Calculated properties

DFT-PBEsol run on monoclinic Mg-Ni-Sn compound Mg3Ni8Sn in Cm, monoclinic, neutral V_Ni defect (site 3 of 4), cell size N_atoms = 36 finished: electronic density of states near the Fermi level (within about 0.4 eV) = 0.978 states/eV per atom
MS0 run on rhombohedral titanium telluride Ti2Te3 in R-3, rhombohedral finished: electronic density of states near the Fermi level (within about 0.4 eV) = 0.674 states/eV per atom
DFT-HSE06 run on triclinic Pt-Cu-Sn compound Pt3Cu4Sn in P-1, triclinic finished: electronic density of states near the Fermi level (within about 0.4 eV) = 0.236 states/eV per atom
DFT-r2SCAN run on HfTaNb2C4 in R3m, B substituting for C (next to 3 Hf and 3 Nb), 1 in 16 finished: electronic density of states near the Fermi level (within about 0.4 eV) = 0.300 states/eV per atom
AM05 run on Zr3In2Al in P4/mmm finished: electronic density of states near the Fermi level (within about 0.4 eV) = 0.724 states/eV per atom
DFT-r2SCAN run on SrY2Ni4Ga2 in C2/m finished: electronic density of states near the Fermi level (within about 0.4 eV) = 0.623 states/eV per atom
DFT-HSE06 run on tetragonal calcium tin antimonide Ca5Sn2Sb in I4/mcm, tetragonal finished: electronic density of states near the Fermi level (within about 0.4 eV) = 0.245 states/eV per atom
HISS+SOC run on tetragonal strontium titanium oxide Sr2Ti2O5 in P4/mmm, tetragonal, neutral V_O defect (site 1 of 2), cell size N_atoms = 36 finished: electronic density of states near the Fermi level (within about 0.4 eV) = 0.165 states/eV per atom
r²SCAN+rVV10 run on Ta2GaC MAX phase in P63/mmc, Co substituting for Ta, 1 in 16 finished: electronic density of states near the Fermi level (within about 0.4 eV) = 0.366 states/eV per atom
r²SCAN+SOC run on triclinic Ca-Au-Sn compound Ca3Au8Sn3 in P-1, triclinic, neutral Sn_Ca defect (next to 12 Au and 4 Sn), cell size N_atoms = 28 finished: electronic density of states near the Fermi level (within about 0.4 eV) = 0.368 states/eV per atom
vdW-DF2 run on monoclinic Mo2TaSeS5 in Cm, monoclinic finished: electronic density of states near the Fermi level (within about 0.4 eV) = 0.345 states/eV per atom
vdW-DF3-opt2 run on cubic strontium aluminum oxide Sr3AlO in Pm-3m, cubic finished: electronic density of states near the Fermi level (within about 0.4 eV) = 0.708 states/eV per atom